Computed values

Within vdW-DF-C09, a neutral Se-on-W antisite (site 1 of 3) in W3ReS4Se4 (Pmm2) (24-atom cell) (remark: doubtful: the smearing may have much effect on the result) is found to have a cell spin magnetic moment of 0.001 μB and a highest spin magnetic moment among all atomic sites of 0.000 μB. Within SOGGA, La4Rh4InGa (C2/m) is found to have a near-Fermi-level density of states (DOS, window half-width ≈ 0.4 eV) of 0.743 states/eV per atom. The Al(Ga) defect in LaRh2GaGe (I4mm) (1 in every 5 substituted) was studied in DFT-r2SCAN, where its substitutional energy equals -0.12 eV. Within r2SCAN+rVV10, the (10-10) surface plane of PtNi3 (R-3m) (6.8 Å thick film) is found to have a calculated band gap of 0.00 eV. The (10-10) surface plane of ZrCu2Sn (P63/mmc) (3.7 Å thick film) was studied in DFT-r2SCAN, where its γ_surf equals 1.80 J/m2. The (100) surface plane of MoCo3 (Pmmn) (6.0 Å thick film) was studied in r2SCAN+rVV10 (remark: doubtful), where its magnetic moment equals 0.68 μ_B/atom. The V(O)^× defect in CaCoTeO6 (P312) (27-atom simulation cell) was studied in DFT-HSE06, where its near-Fermi-level density of states (DOS, window half-width ≈ 0.4 eV) equals 0.000 states/eV per atom, its cell spin magnetic moment equals 3 μB and its highest spin magnetic moment among all atomic sites equals 1.691 μB. HfCrP (Pnma) was studied in PBEsol+DMFT, where its largest long-lived d-shell local moment in the paramagnetic state equals 0.945 μB, its largest equal-time local magnetic moment of any d shell equals 2.154 μB and its quasiparticle mass enhancement factor m*/m_b equals 1.965. Within DFT (LDA), the P(C) defect (site 1 of 6) in Hf2Mo2C3Si (P3m1) (16.7% P doping) is found to have a near-Fermi-level density of states (DOS, window half-width ≈ 0.4 eV) of 0.444 states/eV per atom. The As(Ge) defect (4-fold site) in SrAu2Ge2 (Cmme) (1 in every 12 substituted) was studied in DFT-r2SCAN, where its near-Fermi-level density of states (DOS, window half-width ≈ 0.4 eV) equals 0.377 states/eV per atom. Within DFT-HSE06, the v(Ta)^× defect (site 2 of 3) in VTa3NbC5 (R3m) (40-atom host supercell, chemical potentials taken from the elemental phases) (remark: doubtful: it includes the strain energy of another functional's geometry) is found to have a formation energy E_f of 4.62 eV. The (100) surface plane of LaAu6 (C2/c) (7.7 Å thick film) was studied in r2SCAN+SOC (remark: doubtful: it includes the strain energy of another functional's geometry), where its γ_surf equals 0.99 J/m2. A vanadium-for-Ta substitution (17-fold site) in Ta5Si3N (P63/mcm) (5% V doping) was studied in DFT-PBEsol, where its near-Fermi-level density of states (DOS, window half-width ≈ 0.4 eV) equals 0.391 states/eV per atom. Within WC, the (001) surface of LiCaSb (Pnma) (8.2 Å film) is found to have an E_vac − E_CBM of 1.23 eV. The In(Si) defect (site 2 of 3) in La2TiIr3Si4 (C222) (1 in every 12 substituted) was studied in DFT-r2SCAN, where its near-Fermi-level density of states (DOS, window half-width ≈ 0.4 eV) equals 0.618 states/eV per atom. Within r2SCAN+SOC, the Ag(Nb) defect in diniobium carbide (P-3m1) (1 in every 18 substituted) is found to have a substitutional energy of 3.08 eV.